Calculations on a neutral Au antisite on the Ni site (Au(Ni)) (next to 2 Au, 4 Ni and 6 Zn) in Ni6AuZn5 in P2/m (24-atom cell, from the pure elements) with optB86b-vdW (remark: doubtful: it includes the strain energy of another functional's geometry) yield a formation enthalpy of 0.72 eV.

With vdW-DF2, we obtain for a neutral Y vacancy defect (Vac(Y)) in a sheet of YHBrI (36-atom cell, from the pure elements) (remark: doubtful: it includes the strain energy of another functional's geometry) a formation enthalpy of 9.56 eV.

Calculations on a neutral Sb vacancy in HSbS2 in P-1 (32-atom cell, from the pure elements) with HSE06+D3(BJ) (remark: doubtful: it includes the strain energy of another functional's geometry) yield a formation enthalpy of 2.91 eV.

Calculations on a neutral Sb-on-Sn antisite (next to 11 Ag and 1 Cu) in Ag11CuSn3Sb in Pmm2 (32-atom cell, from the pure elements) with SevenNet-l3i5 (machine-learned potential) yield a formation enthalpy of 0.17 eV.

With BEEF-vdW, we obtain for a neutral In vacancy defect (Vac(In)) (site 3 of 3) in In3Ga3As4Sb2 in Pm (24-atom cell, from the pure elements) (remark: doubtful) a formation enthalpy of 1.86 eV.

Calculations on a neutral Ag vacancy defect (Vac(Ag)) in Sr2AgZn in P4/mmm (32-atom cell, from the pure elements) with HSE06 hybrid DFT (remark: doubtful: it includes the strain energy of another functional's geometry) yield a formation enthalpy of 0.55 eV.

Calculations on a neutral Mo antisite on the Cr site (Mo(Cr)) in MoCr2 in Fd-3m (24-atom cell, Mo-rich) with r2SCAN meta-GGA yield a formation enthalpy of 0.84 eV.

With HSE06 hybrid DFT, we obtain for a neutral Mg antisite on the Rh site (Mg(Rh)) in Mg3Rh2NiIn3 in P-62m (27-atom cell, from the pure elements) (remark: doubtful: it includes the strain energy of another functional's geometry) a formation enthalpy of 1.44 eV.

With r²SCAN+SOC, we obtain for a neutral Si-on-Ge antisite (site 1 of 4) in Sn7Ge4Si in P3m1 (36-atom cell, from the pure elements) (remark: doubtful: it includes the strain energy of another functional's geometry) a formation enthalpy of 0.28 eV.

Calculations on a neutral Mo vacancy defect (Vac(Mo)) in MoPt9Cu2 in P4/mmm (48-atom cell, from the pure elements) with SevenNet-0 (machine-learned potential) yield a formation enthalpy of 1.91 eV.

With DFT (PBEsol), we obtain for a neutral Zn vacancy defect (Vac(Zn)) in Mg5Zn in R32 (48-atom cell, Zn-rich) (remark: doubtful) a formation enthalpy of 0.91 eV.

With optB88-vdW, we obtain for a neutral N antisite on the C site (N(C)) in Hf3CN2 in P-1 (24-atom cell, from the pure elements) (remark: doubtful: it includes the strain energy of another functional's geometry) a formation enthalpy of -1.58 eV.

With r2SCAN meta-GGA, we obtain for a neutral H interstitial in SnTiF6 in C2/c (48-atom cell, from the pure elements) a formation enthalpy of 0.92 eV.

With r2SCAN meta-GGA, we obtain for the neutral Xe interstitial (Xe(i)) in Hf5IrGa2 in Fmmm (32-atom cell, from the pure elements) a formation enthalpy of 7.96 eV.

With r²SCAN+SOC, we obtain for a neutral Zr vacancy defect (Vac(Zr)) (8-fold site) in Zr5Pb3P in P63/mcm (36-atom cell, from the pure elements) (remark: doubtful: it includes the strain energy of another functional's geometry) a formation enthalpy of 1.95 eV.

With r²SCAN+D3(BJ)-ATM+SOC, we obtain for a neutral Sb vacancy defect (Vac(Sb)) in ZrNbSb in Pnma (24-atom cell, from the pure elements) (remark: doubtful: it includes the strain energy of another functional's geometry) a formation enthalpy of 4.44 eV.

Calculations on a neutral Br vacancy defect (Vac(Br)) (next to 2 Mg) in CsRb2MgBr5 in Immm (36-atom cell, from the pure elements) with SCAN+rVV10 (remark: doubtful: it includes the strain energy of another functional's geometry) yield a formation enthalpy of 4.35 eV.

With r2SCAN meta-GGA, we obtain for a neutral Ag vacancy defect (Vac(Ag)) (site 2 of 3) in Ag5Al in P4/mmm (24-atom cell, Ag-rich) a formation enthalpy of 0.79 eV.

Calculations on a neutral Ga vacancy defect (Vac(Ga)) (3-fold site) in Ca3Mg2Ga4 in C2/m (27-atom cell, from the pure elements) with HSE06 hybrid DFT (remark: doubtful: it includes the strain energy of another functional's geometry) yield a formation enthalpy of 1.20 eV.

With DFT (PBEsol), we obtain for a neutral Sr vacancy defect (Vac(Sr)) in SrBeSbH in P3m1 (72-atom cell, from the pure elements) (remark: doubtful) a formation enthalpy of 4.87 eV.

Calculations on a neutral Ag antisite on the Cu site (Ag(Cu)) in AgCuIn4 in Cccm (36-atom cell, from the pure elements) with HSE06 hybrid DFT (remark: doubtful: it includes the strain energy of another functional's geometry) yield a formation enthalpy of 0.04 eV.

Calculations on a neutral Ag antisite on the Pt site (Ag(Pt)) in PtPd2Ag3 in P-3m1 (36-atom cell, from the pure elements) with WC (remark: doubtful: it includes the strain energy of another functional's geometry) yield a formation enthalpy of -0.29 eV.

With AM05, we obtain for a neutral C interstitial (C(i)) in YRu2GeC in Cmcm (30-atom cell, from the pure elements) (remark: doubtful: it includes the strain energy of another functional's geometry) a formation enthalpy of 1.46 eV.

With r²SCAN+SOC, we obtain for a neutral Ga vacancy defect (Vac(Ga)) (next to 4 As) in ordered GaP0.375As0.375Sb0.25 in Amm2 (32-atom cell, from the pure elements) (remark: doubtful: it includes the strain energy of another functional's geometry) a formation enthalpy of 3.36 eV.